Simulation summary

compound	case	method	remark	result
monoclinic (P21/c) HfO2 with Al on 18.8% of the cation sites and compensating vacancies on 4.69% of the O sites	stress-free, one quasi-random Hf26Al6O61 cell	DFT (r2SCAN)	-	orientationally averaged static dielectric constant, clamped cell 16.7; lowest principal static κ at fixed strain 14.8; intermediate principal component of the static permittivity tensor (clamped) 17.3; largest principal static dielectric constant at fixed strain 18.0
[Hg(C2H3O2)(H2O)3]⁺ in aqueous solution	roughly trigonal bipyramidal, singlet, ligand bound by 2 carboxyl O; ligand, in any protonation state: acetate	B3LYP-D4/C-PCM with no outer waters	-	maximum harmonic vibrational wavenumber 3817 1/cm
reaction Ru(hfac)2(CO)2* + H* → Ru(hfac)(CO)2* + Hhfac* on Ru(0001)	Hhfac: hexafluoroacetylacetone (enol), hfac: hexafluoroacetylacetonate	rev-vdW-DF2	this method missed its lab check; only an estimate, as no saddle converged	E_act vs. separately adsorbed reactants 1.81 eV
the gas-phase dissociative electron attachment e⁻ + BH2(SMe) → BH(SMe)⁻ + H	-	r²SCAN-D4//ωB97X-D3(BJ)	not checked against measurements	E_th (thermochemical, 0 K) 3.68 eV
COOH* → CO2* + H* on Al/Ni-terminated NiAl(110)	-	harmonic transition-state theory on optB88-vdW//rev-vdW-DF2	the same calculation in rev-vdW-DF2 missed its lab check on barriers	log10 of the forward rate constant in s⁻¹ at 200 °C 4.3; log10 of the forward rate constant in s⁻¹ at 300 °C 5.7; log10 of the forward rate constant in s⁻¹ at 400 °C 6.7; log10 of the reverse reaction rate per site in s⁻¹ at unit coverages and 300 °C 1.2
CaF2-type cobalt disilicide	Co-site Rh (Rh_Co)	DFT-PBEsol	not checked against measurements	relaxation volume 6.7 Å³; strain derivative of the formation energy under tensile biaxial strain in the (001) plane -64 meV/%; strain coefficient of the formation energy for uniaxial stress along [100], tension positive -20 meV/%
step in which adsorbed RhH(CO)2 and adsorbed H react to give adsorbed Rh(CO)2 and adsorbed H2 on Rh(111)	-	optB88-vdW//rev-vdW-DF2	the same calculation in rev-vdW-DF2 missed its lab check; the barrier may be too low, as DFT didn't follow the whole path	E_act vs. separately adsorbed reactants 1.00 eV
step in which adsorbed WO2Cl2 and adsorbed H react to give adsorbed WO2Cl and adsorbed HCl on W(110)	-	r²SCAN+rVV10//rev-vdW-DF2	the same calculation in rev-vdW-DF2 missed its lab check; a pose with a barely broken bond is lower; probably too high; no saddle, and the path may rise further	energy of the highest point on the proposed path relative to the reactants adsorbed separately 2.33 eV
ZnO:Nb (P63mc, [Nb] = 2.6×10²¹ cm⁻³, 6.25% of Zn sites)	periodic array of neutral dopants, at the undoped r2SCAN lattice, no spin-orbit coupling	LAK on r²SCAN geometries	the same calculation in HSE06 missed its lab check	absorption-edge blueshift of the pristine host in the rigid-band approximation (RBA) at equivalent electron doping 1.965 eV; optical mass for the same number of electrons added to the frozen bands of the undoped host 0.579 m_e; rigid-band unscreened plasma energy of the pristine host at equal electron density 2.51 eV
C2/m β-Ga2O3 as a free-standing (-201) film of 2 cation layers	indexed on a 12.2 × 3.0 × 5.8 Å cell, bare	r²SCAN+rVV10	not checked against measurements; the film left that phase as it relaxed, and what it became depends on the search	effective coordination number CN_eff for cation plane 1, starting from the termination with the higher vacuum level 3.8; effective coordination number CN_eff for cation plane 2, starting from the termination with the higher vacuum level 4.9
pyridine adsorbed on α-cristobalite SiO2(101) with 4.9 Si-CH3 per nm²	coverage 0.61 per nm², intact	r²SCAN+rVV10	-	closest nonbonded contact between adsorbate N and surface H 2.47 angstrom
monoclinic zirconium dioxide	Zr-site Fe (Fe_Zr), in its lowest form at each charge	hybrid DFT (HSE06)	the supercell may bias an open shell's anisotropy; not checked against measurements	slope of defect formation energy vs. (001) biaxial tensile strain, charge state -1, Fermi level at VBM 36 meV/%; slope of defect formation energy vs. tensile strain, uniaxial stress along [100], charge -1, Fermi level at the valence band edge -18 meV/%
gaseous Zn(GeH3)Cl	name: chloro(germyl)zinc	CCSD(T)//ωB97X-D3(BJ)	not checked against measurements	vertical ionization energy 10.41 eV; adiabatic ionization potential 9.77 eV; EA (adiabatic) 0.65 eV; anion vertical electron detachment energy (VEDE) 1.70 eV
OH-terminated 4H-SiC(0001) (one OH per surface Si atom)	etch step (*C)3Si(OH) + HF(g) → (*C)2SiF(OH) + *CH (HF breaking the Si-C back bond), 0.98 nm² cell	r²SCAN+rVV10	this method missed its lab check on barriers; on the hexagonally stacked one of this polytype's two terraces	E_a (from the adsorbed state) 3.46 eV; energy of the transition state with respect to the infinitely separated reactants 2.92 eV; reverse barrier 1.59 eV
NH2/NH-terminated β-Si3N4(0001) (6.0 NH2 nm⁻², 6.0 NH nm⁻²)	band of the N-C stretch of CH3 bonded to N (the 3rd highest in wavenumber of 3 such; 2 modes per cell) at the reacting site after the step N-H* + Hf(NEtMe)4 → N-Hf(NEtMe)3* + HNEtMe, 1.5 nm² cell	rev-vdW-DF2	not checked against measurements; the product may have lower forms	IR intensity per cell with the field normal to the surface 2.8 km/mol
Si(100)-(2×1) with 0.5 ML OH and 0.5 ML H (one of each on every dimer, OH all on one side of the row)	band of the twist of CH2 bonded to C and N (the higher in wavenumber of 2 such; 2 modes per cell) at the reacting site after the step O-H* + Hf(NEtMe)4 → O-Hf(NEtMe)3* + HNEtMe, 1.2 nm² cell	DFT-PBEsol	not checked against measurements; the product may have lower forms; rough, from few k-points	IR band intensity per simulation cell (sum over both field directions parallel to the surface) 25 km/mol
gaseous CoCl2	-	ωB97X-D3(BJ)	-	total dipole moment 0.00 D
tin-doped β-Ga2O3 (C2/m) at a doping level of 6.3×10²⁰ cm⁻³ (1.67% of the gallium sites)	periodic array of neutral dopants, site beside 6 O, at the undoped r2SCAN lattice, site symmetry m, no spin-orbit coupling	LAK on r²SCAN geometries	not checked against measurements	E_F − E_CBM of the pure host at equal electron concentration with a homogeneous compensating background charge 0.820 eV
TiN(100) (clean surface)	reaction Ta(NMe2)5 → Ta(NMe2)4* + NMe2* (Ta(NMe2)5 = pentakis(dimethylamido)tantalum), 1.16 nm² cell	r²SCAN+rVV10	this method missed its lab check on barriers; crowded by its periodic images	activation barrier relative to the adsorbed state 1.30 eV; energy of the transition state with respect to the separated reactants -0.69 eV
amorphous In-Ga oxide (In:Ga = 3:1)	O atom (bonded to 3 In; 2.16 Å from the defect) at interstitial H (charge -1; as a hydroxyl; nearest metals Ga at 2.5 Å, In at 2.6 Å, In at 2.9 Å, Ga at 3.0 Å and In at 3.1 Å)	LAK on r²SCAN geometries	such values missed their lab check; a learned potential made the glass; metals trap two of the electrons, and in HSE06 such forms are almost never as stable as charge +1	¹⁷O C_Q 4.58 MHz
gallium and tantalum co-doped HfO2, monoclinic P21/c polymorph, 12.5% and 12.5% of cation sites respectively	stress-free, one quasi-random Hf24Ga4Ta4O64 cell	DFT (r2SCAN)	-	orientationally averaged static dielectric constant, clamped cell 19.4; lowest principal static κ at fixed strain 16.3; intermediate principal component of the static permittivity tensor (clamped) 20.0; largest principal static dielectric constant at fixed strain 21.9
gaseous Hf(NHMe)(OMe)3	name: trimethoxo(methylamido)hafnium	B2GP-PLYP-D3(BJ)//ωB97X-D3(BJ)	not checked against measurements; the ion is at best metastable	EA (adiabatic) -0.62 eV; anion vertical electron detachment energy (VEDE) 0.39 eV
gaseous Si(nPr)	name: propylsilicon	PBE0-D3(BJ)//ωB97X-D3(BJ)	not checked against measurements	vertical ionization energy 7.03 eV; adiabatic ionization potential 6.65 eV; EA_vert 0.87 eV; anion vertical electron detachment energy (VEDE) 1.02 eV
amorphous InGaZnO4 of low density (4.75 g/cm³)	O atom (bonded to 2 In and 1 Zn; 3.00 Å from the defect) at interstitial H (charge -1; as H on metal; nearest metals Zn at 1.7 Å, In at 1.8 Å, Zn at 2.9 Å, In at 3.2 Å and Ga at 3.3 Å)	DFT (r2SCAN)	such values missed their lab check; a learned potential made the glass; usually not the lowest form at this charge	¹⁷O C_Q -3.78 MHz; electric-field-gradient (EFG) asymmetry η 0.83